Computed values

Mg2FeO4 (Fddd)
functional: DFT (PBEsol)
remark: doubtful: it relaxed to a cell whose proportions differ from the given one's by over 8%
DOS within ~0.4 eV of EF: 0.394 states/eV per atom
degree of spin polarisation around EF: 99.83 %
highest spin magnetic moment among all atomic sites: 3.008 Bohr magnetons

Ru2GeSn (P4/mmm)
functional: r²SCAN+SOC
DOS within ~0.4 eV of EF: 0.281 states/eV per atom

SrLaNi10 (Pmmm), substitutional Co on the Ni site (Co_{Ni}) (site 3 of 5), substitution level 1/20
functional: DFT (r2SCAN)
remark: doubtful: the cell isn't fully relaxed
DOS within ~0.4 eV of EF: 0.915 states/eV per atom
degree of spin polarisation around EF: -61.34 %
net spin magnetization integrated over the cell: 9.877 Bohr magnetons
highest spin magnetic moment among all atomic sites: 1.952 Bohr magnetons

BaCuPd2O4 (Ama2)
functional: DFT (r2SCAN)
DOS within ~0.4 eV of EF: 0.395 states/eV per atom
enthalpy of mixing ΔH_mix from the Pm-3n end members BaCu3O4 and BaPd3O4: -15.68 meV atom⁻¹

MoRu3Si2 (P4/mmm), substitutional Pt on the Ru site (Pt_{Ru}) (13-fold site), substitution level 1/12
functional: AM05
DOS within ~0.4 eV of EF: 0.402 states/eV per atom

TaVN (P3m1), neutral native N interstitial (N_{i}), calculated in a cell of 27 atoms
functional: optB88-vdW
DOS within ~0.4 eV of EF: 0.579 states/eV per atom

Y4AlS3 (Cmmm), neutral Al vacancy (V_{Al}), calculated in a cell of 32 atoms
functional: hybrid DFT (HSE06)
DOS within ~0.4 eV of EF: 0.337 states/eV per atom

K2NiBr5 (P4/mmm), substitutional Cl on the Br site (Cl_{Br}) (5-fold site), substitution level 1/20
functional: r²SCAN+rVV10
remark: doubtful: the cells may differ in a second way, such as a distortion that only some of them made, so their differences needn't come from the stated change
DOS within ~0.4 eV of EF: 0.289 states/eV per atom
degree of spin polarisation around EF: 37.77 %
net spin magnetization integrated over the cell: 3.445 Bohr magnetons
highest spin magnetic moment among all atomic sites: 1.270 Bohr magnetons

In7As3Sb4 (C2/m)
functional: hybrid DFT (HSE06)
DOS within ~0.4 eV of EF: 0.412 states/eV per atom

CdRhF6 (R-3), neutral F vacancy (V_{F}), calculated in a cell of 32 atoms
functional: DFT (PBEsol)
DOS within ~0.4 eV of EF: 0.605 states/eV per atom
degree of spin polarisation around EF: -48.95 %
net spin magnetization integrated over the cell: 3 Bohr magnetons
highest spin magnetic moment among all atomic sites: 0.538 Bohr magnetons

Pt2Pd8MgInGe2 (I4/mmm)
functional: v2-sregTM
DOS within ~0.4 eV of EF: 0.615 states/eV per atom

MnAu12Ag3 (P4/mmm)
functional: DFT (LDA)
remark: doubtful
DOS within ~0.4 eV of EF: 0.358 states/eV per atom

Hf2Mo4CN5 (C2), neutral Hf vacancy (V_{Hf}), calculated in a cell of 36 atoms
functional: HISS
DOS within ~0.4 eV of EF: 0.212 states/eV per atom

Ca2PtAuN (P4/mmm), neutral N vacancy, 30-atom cell
functional: DFT (PBEsol)
DOS within ~0.4 eV of EF: 0.433 states/eV per atom

PdNiIn4 (Fmmm), neutral native In interstitial (In_{i}), calculated in a cell of 24 atoms
functional: DFT (r2SCAN)
DOS within ~0.4 eV of EF: 0.403 states/eV per atom

Ti3NbGe5Si3 (P2)
functional: v2-sregTM
DOS within ~0.4 eV of EF: 0.313 states/eV per atom

Y6Sb2AsTe3 (P-1), neutral Te vacancy (site 2 of 2), 36-atom cell
functional: r²SCAN+SOC
DOS within ~0.4 eV of EF: 0.385 states/eV per atom

Pt9In2Bi (P4/mmm), neutral Bi-on-In antisite defect (Bi_{In}), calculated in a cell of 24 atoms
functional: hybrid DFT (HSE06)
DOS within ~0.4 eV of EF: 0.305 states/eV per atom

Ga3Al2N2Sb2P (Cm)
functional: DFT (PBEsol)
DOS within ~0.4 eV of EF: 0.200 states/eV per atom
enthalpy of mixing ΔH_mix from the Cm end members Ga3Al2N2P3 and Ga3Al2N2Sb3: 31.13 meV atom⁻¹

CaIr2Ge2 (I4/mmm), neutral Ge vacancy, 25-atom cell
functional: DFT (r2SCAN)
DOS within ~0.4 eV of EF: 0.404 states/eV per atom

MoW2O8 (Amm2), N substituting for O (site 2 of 6), 6.25% N
functional: HSEsol
DOS within ~0.4 eV of EF: 0.132 states/eV per atom

Ag4Cu3 (R-3m), neutral Ag-on-Cu antisite (next to 12 Cu), 28-atom cell
functional: DFT (PBEsol)
DOS within ~0.4 eV of EF: 0.271 states/eV per atom

Zr3PdNi3As4 (Pm), neutral Pd-on-Ni antisite (11-fold site), 33-atom cell
functional: DFT (r2SCAN)
DOS within ~0.4 eV of EF: 0.336 states/eV per atom

Ba2PtCuSb2 (P-6m2), substitutional Ge on the Sb site (Ge_{Sb}) (next to 3 Pt), substitution level 1/8
functional: BLYP
DOS within ~0.4 eV of EF: 0.384 states/eV per atom

Ti2Al2Hf2C5 (R-3m), substitutional Si on the C site (Si_{C}) (5-fold site), substitution level 1/15
functional: GAM
remark: doubtful: the cells may differ in a second way, such as a distortion that only some of them made, so their differences needn't come from the stated change
DOS within ~0.4 eV of EF: 0.287 states/eV per atom

Hf2NiCu3Ga2 (P3m1), neutral Ga vacancy (V_{Ga}) (next to 6 Cu), calculated in a cell of 32 atoms
functional: DFT (r2SCAN)
DOS within ~0.4 eV of EF: 0.454 states/eV per atom

Ba2CuZn3Sn4 (C222), substitutional Ge on the Sn site (Ge_{Sn}) (site 1 of 3), substitution level 1/12
functional: r²SCAN+SOC
DOS within ~0.4 eV of EF: 0.317 states/eV per atom

Co2AlSi2 (P-3m1), substitutional Ga on the Si site (Ga_{Si}), substitution level 1/18
functional: DFT (r2SCAN)
DOS within ~0.4 eV of EF: 0.362 states/eV per atom

Pd9Cu2Bi (P4/mmm)
functional: r²SCAN+D3(BJ)
DOS within ~0.4 eV of EF: 0.765 states/eV per atom

MgNi2O4 (C2/m), substitutional Ge on the Ni site (Ge_{Ni}) (site 1 of 3), substitution level 1/8
functional: r²SCAN+rVV10
remark: doubtful: the average over energy may be far from the value at the Fermi level itself, and can even change the other way
DOS within ~0.4 eV of EF: 0.168 states/eV per atom

CaPd2GeSi (P4/nmm)
functional: HISS
DOS within ~0.4 eV of EF: 0.353 states/eV per atom

C11b Cr2Al
functional: DFT (PBEsol)
DOS within ~0.4 eV of EF: 0.771 states/eV per atom